CdHg2ZnS4 (space group #156), at the lattice parameters of MgHg2ZnS4 | r²SCAN | average nearest-neighbor distance 2.447 Å | average distance from the Cd site to its 4 nearest neighbors 2.506 Å
GeAs2Te4 (space group R-3m), -3.6% uniaxial strain along [1-100], other dimensions held | r2SCAN+rVV10 | average nearest-neighbor distance 2.823 Å | shortest bond length from Te to its first coordination sphere 2.776 Å | maximum first-shell bond length around tellurium 2.976 Å
TaCoGe (space group #129), at the lattice parameters of ZrCoGe | r²SCAN | average nearest-neighbor distance 2.564 Å | average distance from the Ta site to its 9 nearest neighbors 2.777 Å
1T-ZrTe2, uniaxial ε_[11-20] = +3%, ε_⊥ = 0 | r2SCAN+D3(BJ) | average nearest-neighbor distance 2.901 Å | shortest bond length from Te to its first coordination sphere 2.901 Å | maximum first-shell bond length around tellurium 2.922 Å